Computed values

Formula, Theory, Remark, Result
CH₂CHCHCH₂O* + O* -> CH₂CHCHCHO* + OH* on Ru (0001), harmonic transition-state theory on rev-vdW-DF2, this method missed its lab check on barriers, "log10 of the forward rate constant in site⁻¹ s⁻¹ at 200 °C and unit coverages -2.3; log10 of the forward rate constant in site⁻¹ s⁻¹ at 300 °C and unit coverages 0.4; log10 of the forward rate constant in site⁻¹ s⁻¹ at 400 °C and unit coverages 2.3; log10 kb (s⁻¹ per site, unit coverages) at 300 °C 1.4"
H loss from cyclic CH(SiH₂)CHCHCHCH* to cyclic CH(SiH)CHCHCHCH* and adsorbed H on Si-terminated CoSi₂(111), harmonic transition-state theory on optB88-vdW//rev-vdW-DF2, the same calculation in rev-vdW-DF2 missed its lab check on barriers, "log₁₀ of the forward rate constant kf (s⁻¹) at 200 °C 12.8; log₁₀ of the forward rate constant kf (s⁻¹) at 300 °C 13.0; log₁₀ of the forward rate constant kf (s⁻¹) at 400 °C 13.1; log10 kb (s⁻¹ per site, unit coverages) at 300 °C 7.8"
surface reaction Ir(CH₂CHCH₂)(CH₂CCH₂)_ads → Ir(CH₂CHCH₂)_ads + CH₂CCH₂_ads over Ir(111), harmonic transition-state theory on optB88-vdW//rev-vdW-DF2, the same calculation in rev-vdW-DF2 missed its lab check on barriers, "log₁₀ of the forward rate constant kf (s⁻¹) at 200 °C 9.9; log₁₀ of the forward rate constant kf (s⁻¹) at 300 °C 10.6; log₁₀ of the forward rate constant kf (s⁻¹) at 400 °C 11.1; log10 kb (s⁻¹ per site, unit coverages) at 300 °C 10.2"
the reaction Mo(CH3)Cl3* → MoCl3* + CH3* on Mo(111), harmonic transition-state theory on r²SCAN+rVV10//rev-vdW-DF2, "the same calculation in rev-vdW-DF2 missed its lab check on barriers; only an estimate, as no saddle converged; further bonds break past the saddle", "log₁₀ of the forward rate constant kf (s⁻¹) at 200 °C 12.7; log₁₀ of the forward rate constant kf (s⁻¹) at 300 °C 12.7; log₁₀ of the forward rate constant kf (s⁻¹) at 400 °C 12.8; log10 kb (s⁻¹ per site, unit coverages) at 300 °C 7.5"
NHNH(a) → 2 NH(a) over W(110), harmonic transition-state theory on optB88-vdW//rev-vdW-DF2, the same calculation in rev-vdW-DF2 missed its lab check on barriers, "log₁₀ of the forward rate constant kf (s⁻¹) at 200 °C 12.3; log₁₀ of the forward rate constant kf (s⁻¹) at 300 °C 12.5; log₁₀ of the forward rate constant kf (s⁻¹) at 400 °C 12.7; log10 kb (s⁻¹ per site, unit coverages) at 300 °C -10.8; log10 of the reaction probability per incident gas molecule at 300 °C 0.0"
reaction PH* → H* + P* on Mo/N-terminated β-Mo2N(001), harmonic transition-state theory on r²SCAN+rVV10//rev-vdW-DF2, the same calculation in rev-vdW-DF2 missed its lab check on barriers; the program warned about an electronic state; the saddle is mainly another motion than the bond's breaking, log₁₀ of the forward rate constant kf (s⁻¹) at 200 °C 10.3; log₁₀ of the forward rate constant kf (s⁻¹) at 300 °C 10.8; log₁₀ of the forward rate constant kf (s⁻¹) at 400 °C 11.1
HF(a) + O(a) → OH(a) + F(a) on Rh(211), harmonic transition-state theory on rev-vdW-DF2, this method missed its lab check on barriers; a lower minimum lies just before the saddle, log10 of the forward rate constant in site⁻¹ s⁻¹ at 200 °C and unit coverages 12.4; log10 of the forward rate constant in site⁻¹ s⁻¹ at 300 °C and unit coverages 12.2; log10 of the forward rate constant in site⁻¹ s⁻¹ at 400 °C and unit coverages 12.0
"CCN_ads → CN_ads + C_ads on Ni₂Si(100) (δ phase, Ni surface termination, Miller indices for b < a < c)", harmonic transition-state theory on r²SCAN+rVV10//rev-vdW-DF2, the same calculation in rev-vdW-DF2 missed its lab check on barriers, "log₁₀ of the forward rate constant kf (s⁻¹) at 200 °C 2.4; log₁₀ of the forward rate constant kf (s⁻¹) at 300 °C 4.3; log₁₀ of the forward rate constant kf (s⁻¹) at 400 °C 5.6; log10 kb (s⁻¹ per site, unit coverages) at 300 °C 0.5"
cyclo[CH(SiCl₃)CHCHCHCH]* -> (Cp)* + SiCl₃* on Si-terminated NbSi₂(10-12), harmonic transition-state theory on r²SCAN+rVV10//rev-vdW-DF2, the same calculation in rev-vdW-DF2 missed its lab check on barriers, "log₁₀ of the forward rate constant kf (s⁻¹) at 200 °C -4.9; log₁₀ of the forward rate constant kf (s⁻¹) at 300 °C -1.8; log₁₀ of the forward rate constant kf (s⁻¹) at 400 °C 0.4; log10 kb (s⁻¹ per site, unit coverages) at 300 °C -4.2; log10 of the reaction probability per incident gas molecule at 300 °C -7.7"
the reaction CpH* → (Cp)* + H* on Al/Sc-terminated Al3Sc(111), harmonic transition-state theory on r²SCAN+rVV10//rev-vdW-DF2, the same calculation in rev-vdW-DF2 missed its lab check on barriers, "log₁₀ of the forward rate constant kf (s⁻¹) at 200 °C 11.2; log₁₀ of the forward rate constant kf (s⁻¹) at 300 °C 11.5; log₁₀ of the forward rate constant kf (s⁻¹) at 400 °C 11.8; log10 kb (s⁻¹ per site, unit coverages) at 300 °C 2.4; log10 of the reaction probability per incident gas molecule at 300 °C 0.0"
the reaction AlH3Cl* + NiCl* → AlH2Cl* + NiHCl* on Al/Ni-terminated NiAl(110), harmonic transition-state theory on optB88-vdW//rev-vdW-DF2, the same calculation in rev-vdW-DF2 missed its lab check on barriers, "log10 of the forward rate constant in site⁻¹ s⁻¹ at 200 °C and unit coverages 9.6; log10 of the forward rate constant in site⁻¹ s⁻¹ at 300 °C and unit coverages 10.2; log10 of the forward rate constant in site⁻¹ s⁻¹ at 400 °C and unit coverages 10.7; log10 kb (s⁻¹ per site, unit coverages) at 300 °C 8.7"
reaction Rh(CH₂CHCH₂)(CO)* → Rh(CH₂CHCH₂)* + CO* on Si-terminated MnP-type RhSi(011) (axes b < a < c), harmonic transition-state theory on r²SCAN+rVV10//rev-vdW-DF2, "the same calculation in rev-vdW-DF2 missed its lab check on barriers; only an estimate, as no saddle converged", "log₁₀ of the forward rate constant kf (s⁻¹) at 200 °C -4.5; log₁₀ of the forward rate constant kf (s⁻¹) at 300 °C -1.5; log₁₀ of the forward rate constant kf (s⁻¹) at 400 °C 0.5; log10 kb (s⁻¹ per site, unit coverages) at 300 °C 2.9"